Computed values

Crystal; Space group; Case; Method; Remark; κ_L at 200 K [W/(m·K)]; κ_L at 400 K [W/(m·K)]; κ_L at 600 K [W/(m·K)]
aluminum antimonide; No. 216; As atom occupying a Sb lattice site, neutral charge state, defect density 1×10²⁰ cm⁻³; r2SCAN + T-matrix and Boltzmann transport; this method missed its lab check; 56.1; 29.3; 19.5
corundum-type gallium oxide; -; In atom occupying a Ga lattice site, neutral defects, 1 × 10²⁰ cm⁻³, directionally averaged; r2SCAN + T-matrix and Boltzmann transport; this method missed its lab check; 25.8; 11.3; 7.35
wurtzite gallium nitride; -; Si atom occupying a Ga lattice site, +1 charge state, 1 × 10²⁰ defects per cm³, excluding scattering by free carriers, isotropic average; HSE06 (partly with r2SCAN force constants) + T-matrix and Boltzmann transport; "the same calculation in r2SCAN missed its lab check on dopants that give free carriers; the defect's scattering is probably a little low"; 268; 121; 80.3
4H-silicon carbide; No. 186; Pb atom occupying a C lattice site, 4H, C(h) site, neutral defects at 1×10²⁰ cm⁻³, directionally averaged; PBEsol (partly with r2SCAN force constants) + T-matrix and Boltzmann transport; "the same calculation in r2SCAN missed its lab check; from a small supercell, whose images affect the defect strongly"; 148; 97.2; 74.1
sapphire (alumina); -; H atom occupying an O lattice site, +1 charge state, 1 × 10²⁰ defects per cm³, excluding scattering by free carriers, isotropic average; PBEsol (partly with r2SCAN force constants) + T-matrix and Boltzmann transport; "the same calculation in r2SCAN missed its lab check on dopants that give free carriers; the defect's scattering is probably a little low"; 60.5; 23.5; 15.2
zinc blende gallium arsenide; No. 216; Zn atom occupying a Ga lattice site, [defect] = 1×10²⁰ cm⁻³, q = -1, ignoring scattering from mobile carriers; HSE06 (partly with r2SCAN force constants) + T-matrix and Boltzmann transport; "the same calculation in r2SCAN missed its lab check on dopants that give free carriers; the defect's scattering is probably a little low; the change in the bonds probably reaches beyond the atoms calculated"; 62.8; 30.1; 19.3
cubic boron arsenide; No. 216; N interstitial defect, [defect] = 1×10²⁰ cm⁻³, q = +1, ignoring scattering from mobile carriers; HSE06 (partly with r2SCAN force constants) + T-matrix and Boltzmann transport; "the same calculation in r2SCAN missed its lab check on dopants that give free carriers; from a small supercell, whose images affect the defect strongly; rough, as an atom is too loosely held to be harmonic"; 192; 124; 100
carbon; No. 227; Fe interstitial defect, charge state +1, 1 unpaired electron, free-carrier scattering neglected, defect concentration 1 × 10²⁰ cm⁻³; PBEsol (partly with r2SCAN force constants) + T-matrix and Boltzmann transport; "the same calculation in r2SCAN missed its lab check on dopants that give free carriers; leaves out scattering by the defect's spin or reorientation; from a small supercell, whose images affect the defect strongly"; 762; 345; 301